First-principles data

Q: What does DFT-r2SCAN give for an O atom (bonded to 2 In, 1 Ga and 1 Zn; to 1 In, 1 Ga and 1 Zn without the defect; 3.79 Å from the defect) at an O vacancy (charge +2; the missing O was bonded to 1 In, 1 Ga and 1 Zn; nearest metals Zn at 2.2 Å, Ga at 3.0 Å, Zn at 3.4 Å, In at 3.4 Å and Zn at 3.4 Å) in amorphous InGaZnO4 of low density (5.24 g/cm³) (remark: not checked against measurements; a learned potential made the glass; the structure isn't a minimum in HSE06; includes a lasting rearrangement of the glass; without the cell's charged background, about 0.2 eV higher per unit of positive charge; with the core hole its sign may differ)?
A: The initial-state chemical shift of the O 1s binding energy from its mean in the defect-free film is 0.39 eV and the O 1s binding energy shift in the initial-state approximation, relative to the same atom without the defect is 0.47 eV.